face-centered cubic Pd (110) on a tetragonal Ga2Te5 (101) substrate
functional: r2SCAN+rVV10
shortest interatomic distance across the interface: 2.46 Å
dipole potential step across the interface: 0.0716 eV